Within HSE06 + SOC, cubic Sn2K2O3 is found to have a thermopower S (undoped, T = 900 K) of 526 uV/K.
Y2MoO12Se3 in P-1 was studied in DFT (r2SCAN), where its E_hull equals 0.0 meV per atom, its atomization energy per atom equals 5.15 eV atom⁻¹ and its crystallographic density D_x equals 4.92 g/cm^3.
Within DFT (r2SCAN), BaCaO2 in Pnma is found to have an E_hull of 59 meV per atom, an atomization energy per atom of 5.38 eV atom⁻¹ and a crystallographic density D_x of 4.94 g/cm^3.
Within r2SCAN+rVV10 and r2SCAN, Sr6N2Te3 in I4/mmm is found to have an averaged LO-phonon energy E_LO of 32 meV.